r²SCAN+rVV10 gives tetragonal uranium diarsenide (#129) a ΔE<sub>f</sub> of -0.88 eV atom⁻¹. In experiments on UAs2 (P4/nmm), the formation enthalpy is -0.8671 eV/atom (298 K). r²SCAN+rVV10 gives tetragonal Au<sub>4</sub>Cr (#87) a ΔE<sub>f</sub> of -0.07 eV atom⁻¹. r²SCANh predicts that orthorhombic MnO<sub>16</sub>Sn<sub>7</sub> (#71) has a ΔE<sub>f</sub> of -1.85 eV atom⁻¹. DFT-r2SCAN predicts that Zr7Pt3 (P63mc) has a ΔE<sub>f</sub> of -0.74 eV atom⁻¹.